clean InAs(110), etch step *InCl + HCl(g) → *InCl-Cl + H (on 1 As), where Cl is shared with In (HCl splitting its H-Cl bond; once the site has reacted with 1 HCl), simulation box with 1.57 nm² in-plane area / r2SCAN+rVV10 / length of the new indium–chlorine bond in the reaction product 2.56 Å